Computed values

r2SCAN meta-GGA predicts that InAgSr (space group P31m, No. 157) has a density of states within about 0.4 eV of the Fermi level of 0.554 states/eV per atom. r2SCAN meta-GGA predicts that LaAg5Zn7 (space group C2) has a density of states within about 0.4 eV of the Fermi level of 0.446 states/eV per atom. r2SCAN meta-GGA gives CrSi₄P₄ (space group P1, No. 1) a density of states within about 0.4 eV of the Fermi level of 0.188 states/eV per atom and a largest spin moment on one atom of 2.250 μB. MS-B86bl predicts that Re(Ti) (site 1 of 2) in titanium trialuminide (space group I4/mmm, No. 139) (with 12.5% rhenium) has a density of states within about 0.4 eV of the Fermi level of 0.428 states/eV per atom. HISS gives Zn(Pt) in Ag₅Pt₄ (space group I4/mmm, No. 139) (substituted fraction x = 1/12) a density of states within about 0.4 eV of the Fermi level of 0.309 states/eV per atom. GGA-PBEsol predicts that neutral V(Al) (site 2 of 3) in Al₅Rh₄Ti (space group P4/mmm, No. 123) (supercell size: 40 atoms) has a density of states within about 0.4 eV of the Fermi level of 0.379 states/eV per atom. r2SCAN meta-GGA gives a neutral Pd vacancy (site 2 of 5) in TiPd14Sn (space group P4/mmm) (32-atom cell) a density of states within about 0.4 eV of the Fermi level of 0.958 states/eV per atom. r2SCAN meta-GGA gives PdFe₂Zr₅ (space group I4/mcm, No. 140) a density of states within about 0.4 eV of the Fermi level of 0.878 states/eV per atom. MS-PBEl predicts that neutral V(Pd) (site 1 of 5) in InPd₁₄Zr (space group P4/mmm, No. 123) (supercell size: 32 atoms) has a density of states within about 0.4 eV of the Fermi level of 1.051 states/eV per atom. GGA-PBEsol gives Sb substituting for Si in Li4Pt3Si (space group R32) (1 in 4) a density of states within about 0.4 eV of the Fermi level of 0.269 states/eV per atom. v2-sregTM gives a neutral Ni vacancy (13-fold site) in PtNi3Si2 (space group P4mm) (24-atom cell) a density of states within about 0.4 eV of the Fermi level of 0.273 states/eV per atom. r2SCAN+SOC predicts that a neutral Al vacancy in TiAuAl2 (space group P4/mmm) (32-atom cell) has a density of states within about 0.4 eV of the Fermi level of 0.495 states/eV per atom. r2SCAN+D3(BJ) predicts that AgPt₃ (space group C2/m, No. 12) has a density of states within about 0.4 eV of the Fermi level of 1.008 states/eV per atom. r2SCAN meta-GGA gives Cd(Mg) (site 2 of 2) in ScMg₄Se₅ (space group I4/mmm, No. 139) (substituted fraction x = 1/20) a density of states within about 0.4 eV of the Fermi level of 0.234 states/eV per atom. GGA-PBEsol gives Ca2AgZn4Ge3 (space group P-4m2) a density of states within about 0.4 eV of the Fermi level of 0.260 states/eV per atom. GGA-PBEsol gives Pb₃SnMn₂ (space group Fmm2, No. 42) a density of states within about 0.4 eV of the Fermi level of 0.735 states/eV per atom, a spin polarisation near the Fermi level of -21.41 %, a largest spin moment on one atom of 2.919 μB and an energy of mixing from MnSn2 and MnPb2 in the I4/mcm structure of 22.27 meV/atom.